When Ga4AlP2As3 (space group R3m) (-1.5% biaxial strain parallel to (0001)) is calculated with GFN1-xTB (tight binding), the strain energy is 4.468 meV per atom and the mean in-plane stress σ∥ (positive = tensile) is -2.144 GPa.

When CuVO2S (space group P4/mmm) is calculated with MACE-MPA-0 (machine-learned potential), the softest optical mode frequency at q = 0 (negative if unstable) is -209.4 1/cm.